First-principles data

Formula  Symmetry  Functional  Calculated band gap [eV]
ScZnAg₂  P4mm  r2SCAN+SOC  0.00
Ag2MgGeSe2Te2  C2  GW (G0W0@r2SCAN)  1.05